DFT results

Task: estimate the r2SCANh result for Zn4SbSe2Br (I-42m).
Answer: net magnetic moment 0.0 μB/atom

Task: estimate the r2SCAN meta-GGA result for Fe3IrO6 (R-3).
Answer: shear modulus 60 GPa and Young's modulus 165 GPa

Task: estimate the r2SCAN meta-GGA result for La2Cr2B3 (C2/m).
Answer: volume 18 Å³/atom

Task: estimate the r2SCAN+rVV10 result for BaTi2PdAs4 (P-1).
Answer: net magnetic moment 0.0 μB/atom

Task: estimate the OFR2 result for FePd2Se2 (Ibam).
Answer: volume 16 Å³/atom

Q: What does r2SCAN meta-GGA give for V2RuAg (I4/mmm) (treated as non-magnetic)?
A: The density is 9.18 g/cm³, the cohesive energy is 4.46 eV/atom and the states at Fermi level is 0.874 per eV per atom.

Q: What does r2SCAN meta-GGA give for BaSnRuO5 (R3m)?
A: The largest atomic moment is 1.39 μB, the magnetisation is 0.03 T and the size of the spin polarisation at Fermi level is 66 %.

Task: estimate the r2SCAN+rVV10 result for Y2AgCuO4 (P-6m2).
Answer: calculated least direct gap 2.71 eV

Q: What does the learned potential PET-OMATPES, at its own relaxed structure and not DFT's give for ordered MnSn0.5Si0.5O3 (Pnma)?
A: The volume in a learned potential, at its own relaxed structure is 12.19 Å³ per atom, the formation energy in a learned potential, at its own relaxed structures is -2.148 eV per atom and the energy above rivals in a learned potential, at its own relaxed structures is 115 meV per atom.

Q: What does r2SCAN+DMFT at 600 K with a fixed double counting, paramagnetic give for CaCoC (P4_2/mmc) (double counting: fixed, bands: r2scan, kelvin: 600)?
A: The paramagnet's gap by DMFT is 0.0 eV, the paramagnet's largest lasting local moment along one axis by DMFT is 0.84 μB and the largest instantaneous local moment along one axis by DMFT is 1.50 μB.

Q: What does r2SCAN meta-GGA give for the (0001) surface of PtSe (R-3m)?
A: The work function is 5.2 eV.

Q: What does r2SCAN meta-GGA give for AlHfBO5 (P-1)?
A: The volume is 10 Å³/atom.

Task: estimate the r2SCAN meta-GGA result for YMoN2 (P4/mmm).
Answer: density 6.89 g/cm³, cohesive energy 6.03 eV/atom and states at Fermi level 0.329 per eV per atom

Q: What does r2SCAN+U give for Mn3CrO2F4 (Ibca)?
A: The volume is 13 Å³/atom.

Q: What does r2SCAN meta-GGA give for VCrGe2 (P4mm)?
A: The density is 7.04 g/cm³, the energy above competing phases is 180 meV/atom, the cohesive energy is 3.97 eV/atom and the states at Fermi level is 0.54 per eV per atom.

Q: What does r2SCAN meta-GGA give for HfV2Zn4 (P-6m2)?
A: The largest atomic moment is 1.95 μB, the magnetisation is 0.00 T, the size of the spin polarisation at Fermi level is 0.00 % and the lead of parallel spins over the best other order is -175.8 meV per magnetic atom.